Calculated properties

| Formula | System | Functional | Remark | Result |
|---|---|---|---|---|
| gas-phase reaction Ge(OEt)4 + NH3 → Ge(NH2)(OEt)3 + EtOH | - | transition-state theory on ωB97M-V//PBE0-D3(BJ) | not checked against measurements; the barrier from the reactants' complex may be much higher | log10 k_eff (s⁻¹) per molecule at 100 Pa co-reactant pressure and 200 °C -6.4; log10 k_eff (s⁻¹) per molecule at 100 Pa co-reactant pressure and 300 °C -4.9; log10 k_eff (s⁻¹) per molecule at 100 Pa co-reactant pressure and 400 °C -3.8 |
| gas-phase reaction Al(OMe)3 + H2O → Al(OH)(OMe)2 + MeOH | - | transition-state theory on r²SCAN-D4//PBE0-D3(BJ) | not checked against measurements; the saddle lies below the separated products; the reactants first form a complex; the barrier from the reactants' complex may be much higher; at the collision or kT/h limit | log10 k_eff (s⁻¹) per molecule at 100 Pa co-reactant pressure and 400 °C 6.9 |
| the gas-phase reaction MoOCl3 + NH3 → MoOCl2(NH2) + HCl | - | transition-state theory on ωB97M(2)//PBE0-D3(BJ) | not checked against measurements; the saddle lies below the separated products; the barrier from the reactants' complex may be much higher | log10 k_eff (s⁻¹) per molecule at 100 Pa co-reactant pressure and 200 °C -2.0; log10 k_eff (s⁻¹) per molecule at 100 Pa co-reactant pressure and 300 °C -1.2; log10 k_eff (s⁻¹) per molecule at 100 Pa co-reactant pressure and 400 °C -0.6 |
| the gas-phase reaction Sn(dmap)2 + H2O → Sn(OH)(dmap) + Hdmap | dmap: 1-dimethylamino-2-propoxo | transition-state theory on r²SCAN-D4//PBE0-D3(BJ) | not checked against measurements; the saddle lies below the separated products; the barrier from the reactants' complex may be much higher | log10 k_eff (s⁻¹) per molecule at 100 Pa co-reactant pressure and 200 °C -0.8; log10 k_eff (s⁻¹) per molecule at 100 Pa co-reactant pressure and 300 °C -0.2; log10 k_eff (s⁻¹) per molecule at 100 Pa co-reactant pressure and 400 °C 0.1 |
| gas-phase reaction InMe2(dmp) + NH3 → InMe(NH2)(dmp) + CH4 | dmp: 3-dimethylaminopropyl | transition-state theory on ωB97M(2)//PBE0-D3(BJ) | not checked against measurements; the barrier from the reactants' complex may be much higher | log10 k_eff (s⁻¹) per molecule at 100 Pa co-reactant pressure and 200 °C -9.2; log10 k_eff (s⁻¹) per molecule at 100 Pa co-reactant pressure and 300 °C -7.2; log10 k_eff (s⁻¹) per molecule at 100 Pa co-reactant pressure and 400 °C -5.7 |
| gas-phase reaction Zn(OEt)2 + H2S → Zn(OEt)(SH) + EtOH | - | transition-state theory on r²SCAN-D4//PBE0-D3(BJ) | not checked against measurements; the reactants first form a complex; the barrier from the reactants' complex may be much higher | log10 k_eff (s⁻¹) per molecule at 100 Pa co-reactant pressure and 200 °C 5.3; log10 k_eff (s⁻¹) per molecule at 100 Pa co-reactant pressure and 300 °C 4.8; log10 k_eff (s⁻¹) per molecule at 100 Pa co-reactant pressure and 400 °C 4.4 |
| gas-phase reaction Ti(NEt2)4 + HF → TiF(NEt2)3 + HNEt2 | - | transition-state theory on PBE0-D3(BJ) | not checked against measurements; the reactants first form a complex; the barrier from the reactants' complex may be much higher | log10 k_eff (s⁻¹) per molecule at 100 Pa co-reactant pressure and 200 °C 6.1; log10 k_eff (s⁻¹) per molecule at 100 Pa co-reactant pressure and 300 °C 5.3; log10 k_eff (s⁻¹) per molecule at 100 Pa co-reactant pressure and 400 °C 4.8 |
| the gas-phase reaction RuCp2 + H2 → RuCpH + CpH | - | transition-state theory on ωB97M-V//PBE0-D3(BJ) | not checked against measurements; the saddle lies below the separated products; oxidative addition wasn't searched | log10 k_eff (s⁻¹) per molecule at 100 Pa co-reactant pressure and 200 °C -27.4; log10 k_eff (s⁻¹) per molecule at 100 Pa co-reactant pressure and 300 °C -20.6; log10 k_eff (s⁻¹) per molecule at 100 Pa co-reactant pressure and 400 °C -15.9 |